We ran PBEsol on phosphorus incorporated on the silicon sublattice in C54-TiSi$_{2}$ (remark: not checked against measurements) and found that its change in formation energy at a hydrostatic volume change of -1.5% is -27 meV, its change in formation energy at a hydrostatic volume change of +1.5% is 25 meV, its change in formation energy at -2% biaxial strain in the (001) plane is -51 meV, its change in formation energy at +2% biaxial strain in the (001) plane is 30 meV, its change in formation energy at -1% strain under uniaxial stress along [100] is -9 meV and its change in formation energy at +1% strain under uniaxial stress along [100] is 8 meV.

We ran rev-vdW-DF2 on SiI$_{2}$ adsorbed on the Si-terminated TaSi$_{2}$(10$\bar{1}$2) surface (remark: this method missed its lab check on binding energies; some starts fell apart, so it may be short-lived) and found that its harmonic free energy of adsorption at 10 Pa (200 °C) is -0.91 eV, its harmonic free energy of adsorption at 10 Pa (300 °C) is -0.65 eV and its harmonic free energy of adsorption at 10 Pa (400 °C) is -0.38 eV.

We ran RPBE//rev-vdW-DF2 on CH2CHO adsorbed on Mo(321) (remark: the same calculation in rev-vdW-DF2 missed its lab check) and found that its formation energy (against CH4(g), H2O(g) and H2(g)) is 1.51 eV.

We ran r²SCAN-D4/SMD//B3LYP-D4 on the aqueous cleavage of the Si-O bond of Si(CH3)3-OSi(OH)3 (a cluster model of a silylated oxide or low-k film) by water (helped by NH4⁺) (3 further explicit waters, etchant at 1 mol/L, direct path with no adduct) (remark: this method missed its lab check) and found that its Gibbs energy of the reactant complex relative to the separated reactants (25 °C) is 15.0 kJ/mol, its Gibbs energy of the transition state relative to the separated reactants (Si-O forms, Si-O breaks and 2 H transfers, 25 °C) is 124.2 kJ/mol and its Gibbs energy of the product complex relative to the separated reactants (25 °C) is 27.6 kJ/mol.

We ran r²SCAN on PBEsol geometries on randomly distributed P_Ta substitutional defects in cubic Ta (space group Im$\bar{3}$m) (3.0 per 100 lattice sites) and found that its density of states at the Fermi level is 1.1 states/(eV atom).

When the reaction Hf* + Hhfac(g) → Hf(hfac)* + H* (on O) at a top Hf atom (originally bonded to 6 O) on bare monoclinic HfO2(-111) (1.31 nm² cell) is calculated with r²SCAN+rVV10 (remark: not checked against measurements), the reaction energy of the ligand's uptake is -3.23 eV.

When a 5-layer stack of WS2 in AbA BaB AbA BaB AbA stacking (sites lettered from the bottom, anions in capitals) is calculated with r²SCAN+rVV10 (remark: not checked against measurements), the mean electrostatic potential at layer 2's atoms minus layer 1's (from the bottom) is 6.9 mV, the electron transfer upward from layer 1 to layer 2 is -0.07 ×10¹² cm⁻², the mean electrostatic potential at layer 3's atoms minus layer 2's (from the bottom) is 0.3 mV, the electron transfer upward from layer 2 to layer 3 is 0.00 ×10¹² cm⁻², the mean electrostatic potential at layer 4's atoms minus layer 3's (from the bottom) is -0.3 mV and the electron transfer upward from layer 3 to layer 4 is 0.00 ×10¹² cm⁻².

When a missing carbon atom neighboring phosphorus incorporated on the silicon sublattice in 4H-SiC (in its lowest form at each charge) is calculated with HSE06 (remark: not checked against measurements), the change in formation energy at a hydrostatic volume change of -1.5% (charge -1, Fermi level at the valence band top) is -58 meV, the change in formation energy at a hydrostatic volume change of +1.5% (charge -1, Fermi level at the valence band top) is 46 meV, the change in formation energy at -2% biaxial strain in the (001) plane (charge -1, Fermi level at the valence band top) is -420 meV, the change in formation energy at -1% strain under uniaxial stress along [100] in the most favourable orientation (charge -1, Fermi level at the valence band top) is -249 meV and the change in formation energy at +1% strain under uniaxial stress along [100] in the most favourable orientation (charge -1, Fermi level at the valence band top) is -130 meV.

We ran rev-vdW-DF2 on r²SCAN+rVV10 geometries on the reaction Si-C + HF → Si-F + H-C of one molecule with one Si-C bond in amorphous silicon oxycarbide with 9% C and no H (modelled as Si42C10O64) (at one 1.98 Å bond picked for a low product, with the attacked Si bonded to 3 O and 1 C, and the leaving C to 4 Si at angles of 108°, 108° and 120° to the bond) (remark: barely checked against measurements; the glass is a bond-switching model; probably about 0.2 eV too low, to judge by coupled cluster on molecules) and found that its transition-state energy (relative to the free gas and the empty glass) is 1.59 eV and its activation barrier (from the molecule's lowest state beside the bond) is 2.12 eV.

When gaseous TiCl3(NSi2H6)⁻ (doublet, anion of: trichloro(disilylamido)titanium) is calculated with ωB97X-D3(BJ), the Hirshfeld charge on the Ti atom is 0.32 e, the Hirshfeld charge on each Cl atom is -0.30 e, the Hirshfeld charge on the disilylamido ligand is -0.42 e, the Hirshfeld spin population on the Ti atom is 0.89, the Hirshfeld spin population on each Cl atom is 0.02 and the Hirshfeld spin population on the disilylamido ligand is 0.03.

We ran PBEsol ΔSCF on r²SCAN+rVV10 geometries on a C atom (in a molecule with no bond to the surface; bonded to H, 2 C and Ru; one of 4 alike) of intact adsorbed tricarbonyl(1,3-cyclohexadiene)ruthenium on a-SiO$_{2}$ functionalized with OH at 4.1 groups/nm² (coverage 0.69 per nm²) (remark: not checked against measurements; one small patch, and a learned potential made the glass; the surface is metastable, as it has a lower form) and found that its core-level C 1s binding-energy shift (relative to C bonded to H, 2 C and Ru in gaseous Ru(chd)(CO)3, 1.43, 1.51 and 2.22 Å from its heavy neighbours) is -0.39 eV.

We ran RPBE//r²SCAN+rVV10 on an inhibitor layer of butylamine (bound by BuNH2 → C4H10N* + ½ H2) on clean TiN (100) facet (1.78 nm² cell) (remark: r2SCAN+rVV10 missed its lab check on layers' densities and losses) and found that its reaction energy per added molecule (from 0 to 0.6 per nm²) is 0.26 eV, its reaction energy per added molecule (from 0.6 to 1.1 per nm²) is 0.32 eV, its reaction energy per added molecule (from 1.1 to 1.7 per nm²) is 0.35 eV, its reaction energy per added molecule (from 1.7 to 2.2 per nm²) is 0.38 eV, its reaction energy per added molecule (from 2.2 to 3.4 per nm²) is 0.43 eV and its reaction energy per added molecule (from 3.4 to 3.9 per nm²) is -0.30 eV.